A sheet of niobium molybdenum rhenium sulfide (NbMoReS6) in Cm, No. 8 (1-layer) was studied in PBE (remark: doubtful), where its electron band mass equals 0.77 m_0. Within PBEsol, a substitutional yttrium atom (Y_Li) (site 1 of 2) in 9R Li in R-3m, No. 166 (sublattice concentration 1/48) is found to have a ΔE_sub of 0.95 eV. Cs4As3Cl3 in Cm, No. 8 was studied in PBEsol (remark: doubtful), where its harmonic mean of the directional hole effective masses equals 5.842 m_0. Within LDA, a neutral vacant tin site (Va_Sn) in Mo-Sn compound MoSn2 in P6222, No. 180 (27-site supercell) is found to have an average outward breathing displacement of the defect's nearest neighbours of -0.100 angstrom and a maximum atomic displacement in the host lattice of 0.425 angstrom.